1T-HfS2, Rh_Hf / DFT-HSE06 (remark: this charge state isn't settled) / shortest Rh–S bond length, q = +1 2.35 Å / magnitude of the Rh displacement from its lattice site for defect charge +1 0.46 Å / shortest Rh–S bond length, q = -1 2.43 Å / magnitude of the Rh displacement from its lattice site for defect charge -1 0.00 Å